First-principles data

| formula | case | theory | remark | result |
|---|---|---|---|---|
| InGaZnO4 in the amorphous phase | In atom (bonded to 6 O; 2.69 Å from the defect) at interstitial H (charge +1; as a hydroxyl; nearest metals Ga at 2.6 Å, In at 2.7 Å, In at 2.7 Å, Ga at 3.0 Å and Zn at 3.4 Å) | LAK on r2SCAN geometries | such values missed their lab check, which had only other elements; a learned potential made the glass; includes a lasting rearrangement of the glass | quadrupole coupling C_Q of ¹¹⁵In -247 MHz |
| amorphous oxide with a metal composition of In:Ga:Zn = 10:1:1 | In atom (bonded to 5 O; 3.65 Å from the defect) at an O vacancy holding one H (charge -1; as H on metal; the missing O was bonded to 3 In; nearest metals In at 1.8 Å, In at 2.2 Å, In at 2.2 Å, In at 2.9 Å and In at 3.6 Å) | r²SCAN | such values missed their lab check, which had only other elements; a learned potential made the glass; it may ionize in a larger cell; metals trap two of the electrons, and in HSE06 such forms are almost never as stable as charge +1 | quadrupole coupling C_Q of ¹¹⁵In -223 MHz; field-gradient asymmetry η 0.11 |
| In2O3 in the amorphous phase | In atom (bonded to 5 O; 3.03 Å from the defect) at an O vacancy with one H 2.1 Å away (charge -1; as H on metal; the missing O was bonded to 3 In; the metals nearest to the vacant site are In at 1.6 Å, In at 1.8 Å, In at 2.1 Å, In at 3.6 Å and In at 3.8 Å) | LAK on r2SCAN geometries | such values missed their lab check, which had only other elements; a learned potential made the glass; it may ionize in a larger cell; metals trap two of the electrons, and in HSE06 such forms are almost never as stable as charge +1 | quadrupole coupling C_Q of ¹¹⁵In -190 MHz |
| indium zinc oxide (amorphous, 2 In per 1 Zn) | In atom (bonded to 5 O; 3.71 Å from the defect) at an O vacancy holding one H (charge -1; as H on metal; the missing O was bonded to 2 In and 2 Zn; nearest metals Zn at 2.1 Å, Zn at 2.2 Å, In at 2.5 Å, In at 2.5 Å and In at 3.2 Å) | LAK on r2SCAN geometries | such values missed their lab check, which had only other elements; a learned potential made the glass; the structure isn't a minimum in HSE06; it may ionize in a larger cell; metals trap two of the electrons, and in HSE06 such forms are almost never as stable as charge +1; includes a lasting rearrangement of the glass | quadrupole coupling C_Q of ¹¹⁵In 149 MHz |
| indium gallium oxide (amorphous, 2 In per 1 Ga) | In atom (bonded to 6 O at 2.03 to 2.28 Å), quenched sample no. 8, free of defects | LAK on r2SCAN geometries | such values missed their lab check, which had only other elements; a learned potential made the glass | quadrupole coupling C_Q of ¹¹⁵In -239 MHz |